Simulation summary

Compound  Symmetry  Case  Functional  Density of states N(E) averaged over approximately E_F ± 0.4 eV [states/eV per atom]
Ag6GaZn  No. 123  Cd incorporated on the Ga sublattice, site fraction 1/4  DFT (LDA)  0.295